At the SevenNet-0 (machine-learned potential) level, 6H-SiC in P6<sub>3</sub>mc (+3% biaxial strain parallel to (11-20)) shows a strain energy of 24.42 meV per atom and a half-trace of the in-plane stress tensor (compression negative) of 12.20 GPa.
According to PET-OMat-S+D3(BJ) (machine-learned potential), CdI2-type HfS<sub>2</sub> (under uniaxial strain of -4.5% in the [11-20] direction) has a strain energy of 20.09 meV per atom and a longitudinal stress in uniaxial tension (+) or compression (−) of -6.919 GPa.
According to SevenNet-0 (machine-learned potential), CuCd<sub>2</sub>InSe<sub>4</sub> in Cm (-1% biaxial strain parallel to (010)) has a strain energy of 1.010 meV per atom and a half-trace of the in-plane stress tensor (compression negative) of -0.579 GPa.
According to GFN1-xTB (tight binding), Ir (uniaxial [111] strain of -2.25%, laterally clamped) has a strain energy of 8.579 meV per atom and a longitudinal stress in uniaxial tension (+) or compression (−) of -8.882 GPa.
According to DFT (LDA), RbLi2BiBr3Cl3 in P1 (+1% biaxial strain in the (100) plane, other dimensions held) has a strain energy of 0.703 meV per atom and a half-trace of the in-plane stress tensor (compression negative) of 0.365 GPa.
At the PET-MAD-S 1.6 (machine-learned potential) level, half-Heusler ZrPdSn ((111)-plane biaxial strain: +2%, cell clamped out of plane) shows a strain energy of 14.55 meV per atom and a half-trace of the in-plane stress tensor (compression negative) of 5.178 GPa.
According to DFT (LDA), HfPtS4 in P-3m1 (-1% biaxial strain in the (0001) plane) has a strain energy of 2.514 meV per atom and a half-trace of the in-plane stress tensor (compression negative) of -2.123 GPa.
At the DFT (LDA) level, Hg<sub>2</sub>STe in P-4m2 (+2% biaxial strain parallel to (001)) shows a strain energy of 3.041 meV per atom and a half-trace of the in-plane stress tensor (compression negative) of 0.793 GPa.
At the PBEsol+D3(BJ) level, Si<sub>4</sub>C<sub>3</sub>Ge in P-43m (-3% biaxial strain parallel to (001)) shows a strain energy of 22.81 meV per atom and a half-trace of the in-plane stress tensor (compression negative) of -9.723 GPa.
According to DFT-r2SCAN, InN in F-43m (under uniaxial strain of -1% in the [110] direction) has a strain energy of 0.796 meV per atom and a longitudinal stress in uniaxial tension (+) or compression (−) of -1.525 GPa.
According to PET-MAD-S 1.6+D3(BJ) (machine-learned potential), InGa3Te2S2 in P3m1 (+2.25% shear strain between [1-100] and [11-20]) has a strain energy of 1.014 meV per atom and a shear stress σ<sub>s</sub> of 0.579 GPa.
At the DFT-r2SCAN level, Cd<sub>6</sub>SeS<sub>3</sub>Te<sub>2</sub> in C2 ([100]–[010] shear strain: +1.2%) shows a strain energy of 0.277 meV per atom and a shear stress σ<sub>s</sub> of 0.255 GPa.